Calculated properties

Calculations on VPd5 (space group Cmmm) with r2SCAN yield a lattice constant a of 3.881 Å, a lattice constant b of 11.64 Å, a lattice constant c of 3.891 Å, a density of 11.01 g/cm³, a mean distance to the nearest neighbour of 2.708 Å and a shortest distance between two atoms of 2.700 Å.
With PBEsol, we obtain for a platinum dopant on a nickel site (Pt(Ni)) (next to 12 Ni) in Ni3Cr (space group P4/mmm) (1-in-27 replacement) a lattice constant a of 2.440 Å, a lattice constant c of 7.140 Å, a mean distance from the doped site to its 12 nearest neighbours of 2.512 Å and a change in volume per atom of 1.459 %.
With r2SCAN, we obtain for CdZn3O4 (space group Pm) a lattice constant a of 5.757 Å, a lattice constant b of 3.307 Å and a lattice constant c of 10.76 Å.
With r2SCAN, we obtain for ordered Cd0.375Zn0.625Te (space group P1) a lattice constant a of 4.430 Å, a lattice constant b of 9.947 Å and a lattice constant c of 11.76 Å.
Calculations on a germanium dopant on an aluminum site (Ge(Al)) (site 4 of 4) in ordered Sc0.375In0.125Al0.5N (space group Cm) (1-in-8 replacement) with r2SCAN yield a lattice constant a of 19.99 Å, a lattice constant b of 3.042 Å, a lattice constant c of 5.333 Å, a mean distance from the doped site to its 6 nearest neighbours of 2.103 Å and a change in volume per atom of 0.428 %.
With r2SCAN, we obtain for a cadmium dopant on an antimony site (Cd(Sb)) (5-fold site) in InRh4Ca2Sb3 (space group C222) (1-in-9 replacement) a lattice constant a of 6.251 Å, a lattice constant b of 6.229 Å, a lattice constant c of 10.87 Å, a mean distance from the doped site to its 5 nearest neighbours of 2.700 Å and a change in volume per atom of 0.728 %.
With r2SCAN+rVV10, we obtain for an oxygen dopant on a nitrogen site (O(N)) (site 1 of 5) in Al3Ga3N5Sb (space group P3m1) (dopant: O, 20%) a lattice constant a of 3.168 Å, a lattice constant c of 17.84 Å, a mean distance from the doped site to its 4 nearest neighbours of 2.004 Å and a change in volume per atom of -3.886 %.
Calculations on H2CuFe2As2O10 (space group P-1) with r2SCAN (remark: not the ground state) yield a lattice constant a of 5.144 Å, a lattice constant b of 5.285 Å and a lattice constant c of 7.551 Å.